Simulation summary

compound; space group; case; theory; remark; Zr-91 spin-dipolar hyperfine constant A_dip (A∥ = A_iso + 2A_dip) [MHz]
monoclinic zirconium(IV) oxide; -; Cl substituting for O, charge 0, spin 1/2, on the O site with 3 Zr at a mean 2.09 Å, about C1 symmetry, nucleus: Zr with 7 O at 2.06 to 2.28 Å, 3.12 Å from the atom with the most spin; PBEsol on HSE06 geometries; "hardly checked against measurements for such a metal; the orbital term is left out, and may be large; the isotropic part lacks core polarization"; -6.40
hafnium zirconate; Pc; La substituting for Zr, polar orthorhombic phase, Hf and Zr in alternate (001) planes, charge +2, spin 3/2, about C1 symmetry, nucleus: Zr with 7 O at 2.01 to 2.26 Å, 2.2 Å from the atom with the most spin; r2SCAN on HSE06 geometries; "a lower, rearranged state exists; the ground state is unsure; the defect's images may have set the spin's place; the isotropic part lacks core polarization; in a test radical the isotropic part was over 25% off the all-electron value"; 0.24